Computed values

## Ge, phosphorus–vacancy pair (E center), lowest-energy structure taken separately for each charge
HSE06 results
remark: the spin is unsure
(0/-1) charge transition level above the VBM at -1.5% hydrostatic volume change: 0.188 eV
(0/-1) charge transition level above the VBM at +1.5% hydrostatic volume change: 0.184 eV
defect level (0/-1) above Ev with -2% biaxial strain in the (001) plane, in the energetically preferred orientation: 0.237 eV
defect level (0/-1) above Ev with +2% biaxial strain in the (001) plane, in the energetically preferred orientation: 0.066 eV
ε(0/-1) − E_VBM for the lowest-energy orientation under [110] uniaxial stress at -1% strain: 0.207 eV
ε(0/-1) − E_VBM for the lowest-energy orientation under [110] uniaxial stress at +1% strain: 0.160 eV